formula & space group & case & method & remark & result \\
\hline
In8P7As & R3m & - & DFT (PBEsol) & - & Debye temperature derived from elastic moduli 285.9 K \\
Au2 Ba1 Ca1 Zn1 & I-4m2, no. 119 & - & DFT (PBEsol) & - & lowest optical phonon frequency at Γ (imaginary shown as negative) 30.84 cm-1; basal-plane resistivity due to electron-phonon scattering at 300 K 64.67 micro-ohm cm; phonon-limited resistivity along the c axis at 300 K 55.72 micro-ohm cm; total EPC strength λ 0.806; electron mean free path λ (300 K) 3.022 nm \\
Mn2CoZn & P4mm & at 10 GPa & LAK & - & net spin moment 1.90 μB per atom \\
Cd1 Ge1 K2 S4 & C2, no. 5 & - & DFT (r2SCAN) & - & average nearest-neighbor distance at the 4-coordinate Ge site 2.227 Å \\
Sc2TiN & Immm & on the lattice of Sc2ZrN & DFT (r2SCAN) & - & density of electronic states g(E) within roughly 0.2 eV on either side of the Fermi level 0.790 states/eV per atom; average electron speed at the Fermi level 2.448 10⁵ m/s \\
distrontium cuprate (Sr$_{2}$CuO$_{3}$) & Immm, no. 71 & +2% biaxial strain in (010), no Poisson relaxation & hybrid DFT (HSE06) & without LO-TO splitting & highest Γ-point phonon frequency 515 cm-1 \\
strontium digermanide (SrGe$_{2}$) & R-3m, no. 166 & - & optPBE-vdW & - & density of electronic states g(E) within roughly 0.2 eV on either side of the Fermi level 0.148 states/eV per atom \\
Ag2 Ba1 F2 Sr1 Te2 & P4mm, no. 99 & - & DFT (r2SCAN) & - & theoretical direct band gap 1.919 eV \\
Cl6 Rb1 V1 & C2/m, no. 12 & - & DFT-LDA & - & E$_{f}$ -1.50 eV atom⁻¹ \\
As5 Ta3 & Cmcm, no. 63 & - & DFT (PBEsol) & - & E$_{f}$ -0.14 eV atom⁻¹ \\
Co1 Ge1 Ti1 & P-62m, no. 189 & - & DFT (r2SCAN) & - & net spin moment 0.18 μB per atom \\
CsAg3Se2 & P-3m1 & - & DFT (PBEsol) & - & E$_{f}$ -0.40 eV atom⁻¹ \\